Calculated properties

At the r²SCAN with semicore states level, an O atom (bonded to 2 In, 1 Ga and 1 Zn at 1.90 to 2.12 Å) in low-density a-InGaZnO4 model with ρ = 5.24 g·cm⁻³ (defect-free quenched configuration #1) (remark: such values missed their lab check; a learned potential made the glass) shows a nuclear quadrupole coupling constant C_Q of ¹⁷O of -2.88 MHz.
At the r2SCAN level, an O atom (bonded to 1 In and 2 Ga; 3.98 Å from the defect) at interstitial H (charge -1; as H on metal; nearest metals In at 1.8 Å, In at 1.9 Å, Ga at 2.8 Å, Ga at 3.0 Å and Ga at 3.7 Å) in a-In-Ga-O (cation ratio In:Ga = 3:1) (remark: such values missed their lab check; a learned potential made the glass; usually not the lowest form at this charge) shows a nuclear quadrupole coupling constant C_Q of ¹⁷O of -5.11 MHz and an EFG tensor asymmetry of 0.54.